Calculated properties

[rev-vdW-DF2//r2SCAN+rVV10] SiCl4 on hydroxylated β-Ga2O3(010) with 5.8 nm⁻² terminal and 5.8 nm⁻² bridging OH, coverage 0.73 per nm², intact (remark: not checked against measurements; at best metastable, as a reacted form is lower in r2SCAN+rVV10; a bond of the surface opens): E_ads (negative for stable adsorption) = -0.85 eV
[r2SCAN+rVV10] clean TiN(100), MoF6 adsorbed on a full inhibitor layer of 3-hexyne (bound by hexyne → C6H9* + ½ H2; 2.8 per nm²), less one molecule per cell,, 1.78 nm² cell (remark: not checked against measurements; its electronic state is in doubt): E_ads of the molecule (negative = bound) = -4.96 eV
[HSE] near-interfacial V_O in an amorphous Al2O3/InGaZn4O7 bilayer, both layers amorphous, 1.3 Å into the amorphous Al2O3 from interface 2, total charge +2, reaction: H in the O vacancy + H on a nearby anion → the vacancy + H2 (remark: one path at one site in one model; may include a change elsewhere in the stack; the reactants have a lower arrangement; not checked against measurements): barrier for the forward reaction = 0.47 eV, total-energy change from initial to final state = -0.56 eV
[HSE06-D3(BJ) on r2SCAN+rVV10 geometries] isolated N atom on a free-standing pristine graphene sheet (remark: barely checked against measurements): energy required to remove the atom from its most stable site to the free-atom state = 0.41 eV, energy relative to ½ N2 (at its deepest site) = 4.46 eV
[HSE06 (partly with r2SCAN force constants) + T-matrix] beta-Si3N4, scandium substituting for silicon, charge -1 (remark: not checked against measurements; the defect's scattering is probably a little low; a weak resonance can come from the cell's size; this method makes the pure crystal's conductivity far too high): frequency of resonant phonon scattering = 4.8 THz
[LAK on r2SCAN geometries] low-density amorphous structure of InGaZnO4 at 4.75 grams per cubic centimetre, O atom (bonded to 2 In and 1 Ga at 1.83 to 2.14 Å), defect-free, quenched sample 6 (remark: such values missed their lab check; a learned potential made the glass): ¹⁷O quadrupole coupling C_Q (eQV_zz/h) = 5.12 MHz
[TASK on r2SCAN+rVV10 geometries] short-circuited Ta(110)/wurtzite AlN(0001)/Ta(110) capacitor, 8 cation planes thick, bcc Ta strained to fit the film, abrupt single-domain model (remark: the same calculation in HSE06 missed its lab check): n-type Schottky barrier with polarisation pointing away from the interface = 2.71 eV, electron Schottky barrier height with polarization pointing toward the interface = 3.51 eV, hole injection barrier at the electrode from which the polarization points away = 3.32 eV, p-type SBH (polarization into the interface) = 2.52 eV
[RPBE on r2SCAN geometries] TiB2 (P6/mmm), dissolved W, rich limits set by the pure elements or spontaneous vacancies, ignoring other compounds (remark: not checked against measurements; may not be converged with the cell's size; this route is in doubt): activation energy for interstitial diffusion at equilibrium under Ti-rich conditions, referenced to the most stable site = 12.28 eV, activation energy for interstitial diffusion at equilibrium under B-rich conditions, referenced to the most stable site = 15.39 eV
[rev-vdW-DF2] interstitial O inside the layer in free-standing monolayer 2H-MoTe2: preferred charge state when the Fermi level lies at the middle of the band gap = 0.00 e
[r²SCAN] amorphous mixed oxide of indium, gallium and zinc in the atomic proportions 3:1:2, O atom (bonded to 2 In and 1 Ga; 3.02 Å from the defect) at an O vacancy holding one H (charge +1; as H on metal; the missing O was bonded to 2 In and 2 Zn; nearest metals Zn at 1.8 Å, In at 2.1 Å, In at 2.5 Å, Zn at 2.6 Å and In at 3.1 Å) (remark: not checked against measurements; a learned potential made the glass; without the cell's charged background, about 0.2 eV higher per unit of positive charge; with the core hole its sign may differ): initial-state oxygen 1s core-electron binding energy minus its mean value in the film without defects = -0.10 eV, O 1s BE shift (initial state only, same atom, defective minus pristine) = -0.08 eV
[DD-RSH-CAM] ferroelectric orthorhombic ZrO2, gallium substituting for zirconium (remark: this method missed its lab check): charge-state transition level (+/-) referenced to the VBM = 1.96 eV, charge-state transition level (+/-) under the CBM = 4.51 eV
[HSE06 on r2SCAN+rVV10 geometries] ZrO2 (polar orthorhombic, No. 29) doped with In and Nb on 12.5% and 12.5% of the cation sites respectively, stress-free, one quasi-random Zr24In4Nb4O64 cell, uniform polarization reversal with the polar and spacer layers swapping roles (remark: not checked against measurements): ΔEsw (switching barrier) = 32.7 meV per formula unit
[CCSD(T)//ωB97X-D3(BJ)] gas-phase electron-impact dissociative ionization CH2FCH2 + e⁻ → H⁺ + CH2FCH + 2e⁻, parent molecule: 2-fluoroethyl radical (remark: not checked against measurements; a ground state's spin is unsure): thermodynamic threshold (T = 0 K) = 18.23 eV
[rev-vdW-DF2//r2SCAN+rVV10] model ruthenium native oxide, disordered RuO2 on Ru(0001), OH density 3.8 per nm², reaction HfCl4 → HfCl3* + Cl* at a full inhibitor layer of aniline (bound by aniline + OH* → C6H6N* + H2O; 3.8 per nm²), less one molecule per cell,, 1.57 nm² cell (remark: not checked against measurements; its electronic state is in doubt; one patch of a glass that a learned potential made): final-state energy with products adsorbed, relative to reactants at infinite separation = -2.41 eV
[r2SCAN + a Boltzmann size-effect model] CsCl-type RuSi, (001) top surface, current along [100], single crystal with fully diffuse surfaces (remark: not checked against measurements; its bulk resistivity comes from a calculation that missed its lab check): electrical resistivity as a 5 nm thin film at 295 K = 18.4 micro-ohm cm, electrical resistivity as a 10 nm thin film at 295 K = 12.0 micro-ohm cm, electrical resistivity as a 20 nm thin film at 295 K = 8.28 micro-ohm cm
[ωB97M-V//r2SCAN+rVV10 with a CCSD(T) cluster correction] SiO2(0001) (α-quartz) with a surface hydroxyl density of 9.7 nm⁻² in the form of geminal silanols, etch step (*O)2SiF(OH) + HF(g) → (*O)SiF2(OH) + *OH (HF breaking the Si-O back bond), 1.44 nm² cell (remark: not checked against measurements): initial-state adsorption energy E_ads (negative values indicate binding) = -0.46 eV, reaction energy referenced to the separated reactants = -0.03 eV
[optB88-vdW//r2SCAN+rVV10] amorphous Al2O3 with 7.2 OH per nm², reaction MoCl5 → MoCl4* + Cl* at a full inhibitor layer of (dimethylamino)dimethyl(octyl)silane (bound by SiMe2(nOct)(NMe2) + H* → SiC10H23* + C2H7N; 2.7 per nm²), less one molecule per cell,, 1.11 nm² cell (remark: not checked against measurements; energies may be too low, as the slab itself rearranged; from a constrained structure, not a true saddle; one patch of a glass that a learned potential made; the slab has a lower form; the top may be a constrained point on the way into the layer): transition-state energy relative to the separated reactants = -0.77 eV, ΔETS, inhibited minus uninhibited surface, each at its best site = 0.81 eV
[ωB97M-V//ωB97X-D3(BJ)] gaseous Sn(OH)(OiPr), name: hydroxo(isopropoxo)tin: Sn 5p character of the excess-electron orbital in the relaxed anion = 90 %, O 2p character of the excess-electron orbital in the relaxed anion = 6 %, r.m.s. radius of the attached electron's orbital in the geometry-optimised anion = 2.2 angstrom
[a mean-field microkinetic model on rev-vdW-DF2 (worse than guessing on published processes)] thermal-mode ALD Ru on Ru(0001) (precursor: Ru(CH2CHCHCH2)(CO)3, co-reactant: H2), doses: 10 Pa for 2 s then 100 Pa for 10 s, with 5 s purges (remark: this model missed its lab check; the precursor already loosens a ligand as it lands; the model has no sink for the precursor's carbon, so any that stays limits growth; no growth of Ru, with solid C favoured; that may be false, as this functional puts deposition too far uphill; not yet steady): net Ru loading per cycle at T = 100 °C = 0.00 atoms/nm²
[r2SCAN+rVV10] one Na atom on free-standing monolayer 1H-WS2 with two S vacancies, one in each face and as close as they can be (remark: not checked against measurements): permeation barrier across the sheet, referenced to the landing site = 7.45 eV
[rev-vdW-DF2//PBE0-D3(BJ)] gas-phase reaction Al(CH3CH(CH2)CH3)2(iPr-amd) → AlH(CH3CH(CH2)CH3)(iPr-amd) + CH3C(CH2)CH3, iPr-amd: N,N'-diisopropylacetamidinate (remark: the same calculation in ωB97M-V missed its lab check on main-group barriers): enthalpy of activation at 298 K for a single step = 164.7 kJ/mol
[r2SCAN+rVV10] W6 on S-deficient monolayer MoS2 (freestanding, one S vacancy per 16 top S sites), unreacted with the surface (remark: this method missed its lab check; the program warned about an electronic state; the flat form isn't level): energy of the heaped or upright form less the flat-lying form = -1.52 eV
[transition-state theory on RPBE with r2SCAN+rVV10's prefactor] stepped Ag(100) surface with a single W adatom at a close-packed step (remark: the same calculation in r2SCAN+rVV10 missed its lab check on barriers; the adatom is metastable, as it's lower once it enters or rearranges the surface; the prefactor is assumed, and may be tenfold off): push-out rate per path for descending the step at 25 °C = 2.2e+08 s⁻¹, push-out rate per path for descending the step at 100 °C = 1.4e+09 s⁻¹, push-out rate per path for descending the step at 250 °C = 1.1e+10 s⁻¹, push-out rate per path for descending the step at 400 °C = 3.7e+10 s⁻¹
[rev-vdW-DF2 with HSE06 band edges] c-BN, zinc substituting for boron, with the pure elements as reservoirs (remark: not converged with the cell's size; not checked against measurements): formation energy (EF = Eg/2) = 5.91 eV, favoured charge state with the Fermi energy at the middle of the band gap = -1 e
[CCSD(T)//ωB97X-D3(BJ)] gas-phase ligand-exchange reaction MoO2Br2 + AlI3 → MoO2BrI + AlBrI2 (remark: not checked against measurements): enthalpy of reaction at 298 K = -8.0 kJ/mol
[B3LYP-D4/C-PCM] second intermediate in the aqueous cleavage of the Si-N bond of Si(OSiH3)2(OH)-NHSiH3 (a cluster model of silicon oxynitride) by water (helped by H3PO4), 3 further explicit waters, etchant at 1 mol/L, associative path; at this point: adduct: Si–N distance to the leaving group = 2.040 angstrom
[r²SCAN] CoSi2 (fluorite, C1), Σ11 (113)[1-10] symmetric tilt GB, P on Co site, most stable site, one solute atom per 0.94 nm²: shortest P-Si distance from the solute = 2.21 angstrom, shortest P-Co distance from the solute = 2.23 angstrom, Bader partial charge of the P impurity atom = -1.51 e, Voronoi volume of the P solute = 13.2 Å3
[PBEsol on rescaled r2SCAN geometries] cubic W (Im-3m), isolated [111] nanowire with a diameter of 1.65 nm, made, 37 atoms per repeat (remark: this method missed its lab check on elements' work functions): work function Φ = 4.70 eV
[HSE06 on r2SCAN geometries] amorphous mixed oxide of indium, gallium and zinc in the atomic proportions 3:2:1, O atom (bonded to 4 In; 3.26 Å from the defect) at interstitial H (charge -1; as H on metal; nearest metals In at 1.7 Å, Zn at 2.8 Å, In at 3.1 Å, Ga at 3.2 Å and Ga at 3.2 Å) (remark: such values missed their lab check; a learned potential made the glass; usually not the lowest form at this charge): ¹⁷O quadrupole coupling C_Q (eQV_zz/h) = 1.57 MHz
[r2SCAN-D4/SMD//B3LYP-D4] the aqueous cleavage of the Si-Si bond of Si(OH)3-SiH2OH (a cluster model of silicon) by water, 3 further explicit waters, in pure water, an alternative to the lowest path found, associative path (remark: this method missed its lab check): ΔG‡(25 °C, largest rise from reactants or any earlier minimum) = 103.5 kJ/mol
[r²SCAN] HfO2 with the monoclinic P21/c structure, Sb acceptors on 18.8% of the cation sublattice, O-site vacancies (4.69%) providing charge compensation, stress-free, one quasi-random Hf26Sb6O61 cell (remark: not checked against measurements): average high-frequency dielectric constant ε∞ = 4.82
[r2SCAN+rVV10] Mo (110), bare, reaction MoO2Cl2 → MoO2Cl* + Cl* at a full inhibitor layer of pyrrole (bound by pyrrole → C4H4N* + ½ H2; 4.6 per nm²), 1.54 nm² cell (remark: not checked against measurements; other bonds change too; the inhibitors move aside, over an unknown barrier): final-state energy with products adsorbed, relative to reactants at infinite separation = -1.36 eV